DFT results

| formula | space group | system | method | remark | result |
|---|---|---|---|---|---|
| 4-layer stack of BN in Ab Bc Ca Bc stacking | - | sites lettered from the bottom, anions in capitals | r2SCAN+rVV10 | - | spacing between the facing atomic planes of layers 1 and 2 (from the bottom) 3.278 Å; spacing between the facing atomic planes of layers 2 and 3 (from the bottom) 3.266 Å; spacing between the facing atomic planes of layers 3 and 4 (from the bottom) 3.278 Å |
| non-crystalline In–Ga–Zn oxide with [In]:[Ga]:[Zn] = 1:3:6 | - | O atom (bonded to 2 In and 2 Zn at 1.93 to 2.26 Å), defect-free, quenched sample 3 | LAK on r2SCAN geometries | such values missed their lab check; a learned potential made the glass | quadrupole coupling C_Q of ¹⁷O -2.52 MHz |
| Hf2Si2O5N2 with an amorphous structure | - | reaction Si-N + NH3 → Si-NH2 + H-N of one molecule with one Si-N bond, at one 1.78 Å bond picked for a low transition state and for a low product, with the attacked Si bonded to 3 O and 1 N, and the leaving N to 3 Si at angles of 116° and 120° to the bond | r2SCAN on r2SCAN+rVV10 geometries | the same calculation in r2SCAN+rVV10 missed its lab check on reaction energies; a learned potential made the glass; other bonds change too; the search is unsure in glasses with a metal | reaction energy (from the free gas and the empty glass, negative if favourable) -1.17 eV |
| bare (110) face of tungsten | - | reaction Mo(CO)6 → Mo(CO)5* + CO* at a full inhibitor layer of butanal (bound by butanal → C4H7O* + ½ H2; 4.0 per nm²), 1.48 nm² cell, gas at 10 Pa | transition-state theory on r2SCAN+rVV10 | not checked against measurements; from a constrained structure, not a true saddle; the inhibitors move aside, over an unknown barrier; with estimated vibrations | Arrhenius activation energy of the reaction from the adsorbed state (250 °C) 1.01 eV; log10 of the prefactor of the reaction from the adsorbed state in s⁻¹ (250 °C) 10.0; log10 of the rate constant of the reaction from the adsorbed state in s⁻¹ (250 °C) 0.3; log10 of the reverse rate constant in s⁻¹ (250 °C) -0.7; log10 of the forward rate per site in s⁻¹, ignoring the reverse reaction (250 °C) -9.2 |
| bare Ru(0001) | - | tetrakis(tert-butoxo)hafnium adsorbed on a full inhibitor layer of aniline (bound by aniline → C6H6N* + ½ H2; 1.9 per nm²), less one molecule per cell,, 1.57 nm² cell | transition-state theory on r2SCAN+rVV10 | not checked against measurements; with estimated vibrations | Arrhenius activation energy of molecular desorption (250 °C) 1.88 eV; log10 of the prefactor of molecular desorption in s⁻¹ (250 °C) 22.1; log10 of the rate constant of molecular desorption in s⁻¹ (150 °C) -0.3; log10 of the rate constant of molecular desorption in s⁻¹ (250 °C) 4.0; log10 of the rate constant of molecular desorption in s⁻¹ (350 °C) 6.9 |
| a-SiO2 with an OH site density of 4.1 sites/nm² | - | reaction O-H* + Ru(EtCp)2 → O-Ru(EtCp)* + EtCpH (Ru(EtCp)2 = bis(ethylcyclopentadienyl)ruthenium) at a full inhibitor layer of tris(dimethylamino)(methyl)silane (bound by SiMe(NMe2)3 + H* → SiC5H15N2* + C2H7N; 1.4 per nm²), less one molecule per cell,, 1.45 nm² cell, gas at 10 Pa | transition-state theory on r2SCAN+rVV10 | not checked against measurements; one patch of a glass that a learned potential made; the slab has a lower form; with estimated vibrations | Arrhenius activation energy of the reaction from the adsorbed state (250 °C) 1.97 eV; log10 of the prefactor of the reaction from the adsorbed state in s⁻¹ (250 °C) 12.7; log10 of the rate constant of the reaction from the adsorbed state in s⁻¹ (250 °C) -6.2; log10 of the reverse rate constant in s⁻¹ (250 °C) 1.2; Arrhenius activation energy of desorption of the gaseous product (250 °C) 1.95 eV; log10 of the prefactor of desorption of the gaseous product in s⁻¹ (250 °C) 16.1 |
| surface reaction COOH_ads → CO_ads + OH_ads on C54 TiSi2(111), Si termination | - | - | harmonic transition-state theory on RPBE//rev-vdW-DF2 | - | log10 of the forward rate constant in s⁻¹ (200 °C) 7.8; log10 of the forward rate constant in s⁻¹ (300 °C) 8.9; log10 of the forward rate constant in s⁻¹ (400 °C) 9.7; log10 of the backward rate constant in s⁻¹ (300 °C, per site at unit coverages) -2.9 |
| rhombohedral PZT 50/50 | R3m, rhombohedral | Nb_Zr center, with the pure elements as reservoirs | HSE06 | a hybrid suits this metal reservoir poorly; not checked against measurements | formation energy with Fermi level in mid gap 1.36 eV; most stable charge with Fermi level in mid gap 1 e; formation energy with Fermi level at valence band top (charge +1) -0.60 eV; formation energy with Fermi level at valence band top (charge 0) 2.63 eV; formation energy with Fermi level at valence band top (charge -1) 6.04 eV |
| freestanding ZrO2 membrane with (010) faces and 4 cation layers, derived from the polar oIII polymorph (Pca2_1) | - | polar axis c, in-plane lattice relaxed, with areas as cut, bare | one-shot HSE06 on r2SCAN+rVV10 orbitals and geometries | not checked against measurements; the k-mesh can miss a band edge | electron affinity (from the bulk band edge, mean of both faces) 2.94 eV |
| Cl_i in a-In-Ga-Zn-O (In:Ga:Zn = 3:2:1) | - | at a site where it rests at charge -1 as a chloride ion, with Cl bonded to Zn at 2.29 Å, Ga at 2.57 Å, Fermi level at the conduction band minimum, against ½Cl2 | HISS | a learned potential made the glass; not checked against measurements; one site in one model | formation energy (charge -1) -0.32 eV |
| HexSH adsorbed on hydroxylated anatase TiO2(001), with 4.7 terminal OH per nm² | - | coverage 0.78 per nm², intact | r2SCAN+rVV10 | the real surface's reconstruction is left out | deformation energy of the surface 0.35 eV; deformation energy of the adsorbate 0.04 eV; interaction energy of the deformed adsorbate and surface -1.31 eV; nonlocal dispersion term of the adsorption energy -0.52 eV |
| clean RuAl(110) surface | - | O atom (bonded to C and Si, and to Ru of the surface) of intact adsorbed SiMe3(OMe), coverage 1.00 per nm² | RPBE ΔSCF on r2SCAN+rVV10 geometries | not checked against measurements; at best metastable, as a reacted form is lower | core-level O 1s binding-energy shift (relative to O bonded to C and Si in gaseous SiMe3(OMe), after adding the adsorbate-free surface's work function) -0.30 eV |
| cubic tantalum | Im-3m, cubic | in biaxial tension in (100), equal strains in the plane, free along its normal | RPBE | - | mean in-plane true stress (at 5% biaxial strain) 5.86 GPa; mean in-plane true stress (at 6% biaxial strain) 6.96 GPa; mean in-plane true stress (at 8% biaxial strain) 10.3 GPa; mean in-plane true stress (at 10% biaxial strain) 14.5 GPa; mean in-plane true stress (at 12% biaxial strain) 18.2 GPa; mean in-plane true stress (at 14% biaxial strain) 21.0 GPa |
| CF4 adsorbed on β-Si3N4(0001) with 6.0 F and 6.0 NH per nm² | - | coverage 0.67 per nm², intact | r2SCAN+rVV10 | - | shortest nonbonded distance from adsorbate F to surface H 2.31 Å; largest change in C-F bond length on adsorption 0.012 Å |
| baddeleyite-type hafnia | - | Mg_Hf-Va_O, charge +1, spin 1/2, on the O site with 3 Hf at a mean 2.08 Å, about C1 symmetry | PBEsol on HSE06 geometries | this charge is never the stable one | net spin on all the Hf atoms -0.02 electrons; net spin on all the Mg atoms 0.00 electrons; net spin on all the O atoms 1.03 electrons |
| wurtzite AlN with Gd on 8.33% of the cation sites | - | (0001) film at -1% biaxial strain, one quasi-random Al44Gd4N48 cell | r2SCAN+rVV10 | - | volume per cation site 21.60 Å³; c/a ratio 1.616; mean internal parameter u 0.3807; mean in-plane stress (positive if tensile) -4.3 GPa |